Calculated properties

According to LDA, the InAl₂BSb₄ (112̄0) surface (R3m, no. 160) (d_slab = 6.3 Å) has an average nearest-neighbor distance ⟨dNN⟩ of 2.452 Å, a film thickness t from the outermost nuclear positions of 5.010 Å and a minimum interatomic distance of 1.683 Å. According to r²SCAN, a 2D sheet of MgBr₂ (magnesium dibromide) has an average nearest-neighbor distance ⟨dNN⟩ of 2.617 Å, a distance between the outermost atomic planes of 3.827 Å, a lattice parameter a of 3.839 Å, a cell parameter along the b axis of 6.566 Å and an average distance from Br to its 2 nearest neighbors of 2.665 Å. According to r²SCAN, the beta-trisilicon tetranitride (0001) surface (d_slab = 5.9 Å) has an average nearest-neighbor distance ⟨dNN⟩ of 1.655 Å, a film thickness t from the outermost nuclear positions of 4.801 Å and a minimum interatomic distance of 1.602 Å. According to GGA-PBEsol, the (10-10) surface of AuCuSb2 (P-3m1) (3.7 Å film) has an average nearest-neighbor distance ⟨dNN⟩ of 2.627 Å, a film thickness t from the outermost nuclear positions of 1.910 Å and a minimum interatomic distance of 2.623 Å.